ordered Zr0.5Ti0.5Al3 [P-6m2, no. 187]
functional: PET-OMat-S (machine-learned potential)
bulk modulus: 97 GPa

NbVB4 [Pmma, no. 51], 2:2 superlattice
functional: r2SCAN meta-GGA
phonon-limited resistivity at 300 K: 16 μΩ cm

MnFeCo2Ni6 [Pm, no. 6]
functional: MEAM (force field)
bulk modulus: 192 GPa

CGeSi4 [Imm2, no. 44]
functional: DFT (PBEsol)
volume: 17 Å³/atom

Fe3Al2Si [P-3m1, no. 164]
functional: DFT (PBEsol)
remark: without LO-TO splitting
top optical phonon: 407 cm-1

W2IrAg [Pmmm, no. 47]
functional: DFT (PBEsol)
calculated band gap: 0.0 eV

TlScTe2 [R3m]
functional: BLYP
volume: 35 Å³/atom

PtSnS2Se [C2/m, no. 12]
functional: r²SCAN+rVV10
remark: without LO-TO splitting
top optical phonon: 379 cm-1